With r²SCAN, we obtain for Li2MoO4 (lithium orthomolybdate) (space group R-3, #148) a static dielectric constant of 5.3. Experimentally, Li2MoO4 (R-3) has a static permittivity of 5.5 (ceramic, microwave frequency, sintered at 540 C).
With r²SCAN+rVV10, we obtain for BaCaO6Zr2 (space group Imm2, #44) a density of 5.46 g/cm³, an energy above competing phases of 45 meV/atom and a cohesive energy of 6.96 eV/atom.